Simulation summary

DFT (r2SCAN) gives the (010) facet of yttrium nickel carbide (YNiC2) [Amm2, no. 38] (9.0 Å film) a mean nearest-neighbour distance of 1.794 Å, a z_max − z_min of the slab's atomic positions of 7.830 Å and a minimum distance between any two atoms of 1.332 Å. SevenNet-l3i5 (machine-learned potential) gives AgLi3H4F8 [R-3m, no. 166] an atomic volume of 10 Å³/atom. DFT (PBE) predicts that MoPH(11-20) [P-6m2, no. 187] (7.6 Å film) has a N(E) within ~0.2 eV of EF of 0.390 states/eV per atom. PET-MAD-S 1.6 (machine-learned potential) predicts that TiTaRu2 intermetallic [P4/mmm, no. 123] has a ΔEf of -0.6 eV atom⁻¹. DFT (PBE) gives a neutral Sn-on-Ti antisite in half-Heusler TiNiSn [F-43m] (24-atom cell, from the pure elements) an energy of formation of 2.0 eV. DFT (PBEsol) gives the (010) facet of yttrium tantalate (YTaO4) [P2/c, no. 13] (10.7 Å film) an ionization potential of 7.4 eV. optB88-vdW gives Ga2AlSb3 [Cm] (remark: doubtful: it includes the strain energy of another functional's geometry) a ΔEf of -0.2 eV atom⁻¹. HSEsol gives the (0001) facet of geikielite (magnesium titanate) [R-3, no. 148] (13.9 Å film) a calculated lowest direct bandgap of 5.270 eV. Experimentally, bulk MgTiO3 (R-3) has a band gap of 3.7 eV (298 K). PET-OMAD-S (machine-learned potential) predicts that the Si_Sb defect (next to 3 Al and 1 Ga) in AlGa2AsSb2 [P3m1, no. 156] (1 in 8) has a substitution energy E_sub of 0.8 eV. SevenNet-0 (machine-learned potential) gives WMo6 intermetallic [R-3, no. 148] a polycrystalline shear modulus in the Voigt-Reuss-Hill approximation of 11.37 GPa, an isotropic Young's modulus in the Voigt–Reuss–Hill (VRH) scheme of 33.62 GPa, a C11 of 279.9 GPa, a C12 of 244.2 GPa, a C13 of 260.1 GPa and a C33 of 266.3 GPa. DFT (PBEsol) gives rock-salt scandium bismuthide(001) (15.0 Å film) a γ_surf of 0.6 J m⁻². AM05 gives the (100) facet of barium calcium zirconium oxide (BaCaZr2O6) [Imm2, no. 44] (5.8 Å film) (remark: doubtful: it includes the strain energy of another functional's geometry) a γ_surf of 1.0 J m⁻².